Computed values

r2SCAN predicts that Fe6AlSn (P-6m2) has a heat of formation of -0.01 eV atom⁻¹. r2SCAN gives Cu2ZrRuO6 (copper zirconium ruthenium oxide) (C2/m) a heat of formation of -1.47 eV atom⁻¹. PBEsol predicts that delta-Ni2Al3 (P-3m1) has a heat of formation of -0.62 eV atom⁻¹. As measured, it has a formation enthalpy of -282.4 kJ/mol (hexagonal, 298 K). r2SCAN gives Y3CuO5 (P63/mmc) a heat of formation of -3.08 eV atom⁻¹. PBEsol gives the Ti-V-Ga compound TiV5Ga2 (P-4m2) a heat of formation of -0.20 eV atom⁻¹. r2SCAN+rVV10 predicts that AuGaHfO3 (P21/c) has a heat of formation of -2.50 eV atom⁻¹. r2SCAN+rVV10 predicts that Ta4Ni7Ir7Se2 (tantalum nickel iridium selenide) (Immm) has a heat of formation of -0.52 eV atom⁻¹. r2SCAN+U predicts that MnO2 (manganese oxide) (Pa-3) has a heat of formation of -1.67 eV atom⁻¹. As measured, MnO2 (TiO2 type) has a formation enthalpy of -520 kJ/mol. r2SCAN predicts that VSi3C4 (P-43m) has a heat of formation of -0.05 eV atom⁻¹. r2SCAN predicts that GeS3 (Pna21) has a heat of formation of -0.24 eV atom⁻¹. r2SCAN predicts that the Pt-Cu-Au compound PtCu22Au4 (F-43m) has a heat of formation of -0.01 eV atom⁻¹. r2SCAN predicts that Sn2GeSi (I-42d) has a heat of formation of 0.09 eV atom⁻¹. r2SCAN predicts that Rb2GeF6 (Fdd2) has a heat of formation of -2.81 eV atom⁻¹. r2SCAN+U predicts that Cu3NiO5 (copper nickel oxide) (C2/m) has a heat of formation of -0.76 eV atom⁻¹. r2SCAN predicts that CuIr2O5 (Cmmm) has a heat of formation of -0.83 eV atom⁻¹. HSE06 gives BaLaTiS4 (barium lanthanum titanium sulfide) (P4/nmm) a heat of formation of -2.08 eV atom⁻¹. r2SCAN+rVV10 gives AuVSe3 (gold vanadium selenide) (P2/m) a heat of formation of -0.50 eV atom⁻¹. r2SCAN+U gives Co3AuO6 (C2/m) a heat of formation of -0.81 eV atom⁻¹. r2SCAN+U predicts that CoCrZrO5 (P21/c) has a heat of formation of -2.50 eV atom⁻¹. r2SCAN gives Au3AlO4 (gold aluminum oxide) (Cmmm) a heat of formation of -1.01 eV atom⁻¹. r2SCAN predicts that HfSb (hafnium antimonide) (P2_13) has a heat of formation of -0.61 eV atom⁻¹. r2SCAN predicts that Sc5CS4 (C2/m) has a heat of formation of -1.92 eV atom⁻¹. r2SCAN+rVV10 predicts that Zn4PF5 (P-4m2) has a heat of formation of -1.98 eV atom⁻¹. r2SCAN predicts that Y2IrO5 (yttrium iridium oxide) (P-1) has a heat of formation of -2.71 eV atom⁻¹.